First-principles data

1. amorphous oxide of In and Zn in the atomic ratio 1:3, O atom (bonded to 1 In and 3 Zn; 3.89 Å from the defect) at an O vacancy holding one H (charge -1; as H on metal; the missing O was bonded to 1 In and 3 Zn; nearest metals Zn at 1.5 Å, Zn at 1.8 Å, In at 2.0 Å, Zn at 2.5 Å and Zn at 3.1 Å): LAK on r2SCAN geometries (remark: such values missed their lab check; a learned potential made the glass; it may ionize in a larger cell; metals trap two of the electrons, and in HSE06 such forms are almost never as stable as charge +1) ¹⁷O quadrupolar coupling constant C_Q 2.53 MHz
2. Ti(N(CH3)2)2Cl adsorbed on Si-terminated C49-TiSi2(021) (axes a < c < b): rev-vdW-DF2 net Bader charge of the adsorbate -0.56 e, adsorption-induced work function shift Δφ for a surface area of 1.36 nm² per adsorbate -0.58 eV, highest-frequency harmonic mode of the adsorbate 3033 cm^-1
3. S⁻ + Pd channel in DEA to gaseous PdS: B2GP-PLYP-D3(BJ)//ωB97X-D3(BJ) (remark: not checked against measurements) 0 K thermochemical threshold energy 0.72 eV
4. the reaction Al(CH3CH(CH2)CH3)2(EtCp)* → Al(CH3CH(CH2)CH3)(EtCp)* + CH3CH(CH2)CH3* on Al/Ni-terminated NiAl(110): rev-vdW-DF2 (remark: this method missed its lab check) activation barrier relative to the adsorbed reactant 0.16 eV, transition-state level on the energy profile, with the gas-phase reactant as zero -1.07 eV